Calculated properties

At the LAK on r2SCAN geometries level, an O atom (bonded to 1 In and 3 Zn; 2.46 Å from the defect) at an O vacancy (charge +2; the missing O was bonded to 4 Zn; nearest metals Zn at 2.0 Å, Zn at 2.4 Å, Zn at 2.8 Å, Zn at 2.8 Å and Zn at 3.1 Å) in In-Zn-O in the amorphous phase (In:Zn at. ratio 1:2) (remark: such values missed their lab check; a learned potential made the glass; includes a lasting rearrangement of the glass; the sign means little, as η is near 1) shows a ¹⁷O quadrupolar coupling constant C_Q of 4.25 MHz.
At the rev-vdW-DF2//r2SCAN+rVV10 level, S-adsorbed Ni(111) (θ = 14.4 S/nm², initially adsorbate-free surface) (simulation cell with a 0.62 nm² cross-section parallel to the surface) (remark: a rebuilt layer, which a real surface needn't reach; its electronic state is in doubt; r2SCAN+rVV10 missed its lab check on level shifts) shows a work function shift with respect to the unmodified surface of -0.09 eV.
At the HSE06 on r2SCAN geometries level, an extra Fe atom in organosilicate glass (SiCOH) with CH2 as a quarter of its bridges (charge 0, mean over cells' lowest sites) (remark: not checked against measurements; the glass is a bond-switching model) shows an E$_{sol}$ (ref. free Fe atom) of -1.01 eV.
At the DFT-r2SCAN level, Pca2₁ ZrO$_{2}$ with 6.25% La on cation sites, compensated by vacancies on 1.56% of O sites (Zr$_{30}$La$_{2}$O$_{63}$ SQS supercell, one configuration, matched to the polar phase's (001) plane at -2% biaxial strain, own lowest-energy orientation) (remark: not checked against measurements) shows a relative energy with respect to the ferroelectric Pca2_1 film of -21.4 meV per formula unit.
At the r2SCAN ΔSCF on r2SCAN+rVV10 geometries level, an O atom (in O2; bonded to O; accepting an H bond from N) of reacted O3 (split into H2NO (with NH2 from the slab, with no bond to the surface) and O2 (on Si)) on NH$_{2}$-terminated α-cristobalite SiO$_{2}$(101) (4.9 NH$_{2}$/nm²) (0.61 nm⁻² coverage) (remark: its lab check passed, but had no case like this; one of several forms of this termination; the surface is metastable, as it has a lower form; other products may be lower) shows an initial-state part of BE(O 1s) − BE(substrate O 1s) of 1.72 eV.
At the ωB97M-V//ωB97X-D3(BJ) level, gaseous CrCp(CO)2(NO) (name: dicarbonyl(cyclopentadienyl)(nitrosyl)chromium) (remark: not checked against measurements; spin-contaminated) shows a vertical detachment energy of the anion of 1.61 eV.
At the DFT-r2SCAN level, $\mathrm{Cu_{Mo}}$ in cubic trimolybdenum silicide (Mo$_{3}$Si) (space group Pm$\bar{3}$n) shows a net Bader charge of copper of -0.06 e, a local magnetic moment on Cu of 0 μ_B, a defect relaxation volume of -1.7 Å^3, a closest Cu-Mo contact of 2.46 Å and a closest Cu-Si contact of 2.67 Å.
At the DFT-r2SCAN level, vacancy-mediated Ag diffusion in cubic OsAl (space group Pm$\bar{3}$m) (on the Al sublattice, in a pair with one Al vacancy) (remark: this method missed its lab check; an upper bound) shows a Q at fixed vacancy concentration of 2.64 eV.